DFT results

compound & symmetry & case & functional & theoretical widest DOS gap near the Fermi level E$_F$ [eV] & theoretical energy gap between occupied and unoccupied states [eV] \\
\hline
BiKSeTe & R3m & Sb on the Se site, substituted fraction x = 1/7 & DFT-r2SCAN & 1.088 & 0.000 \\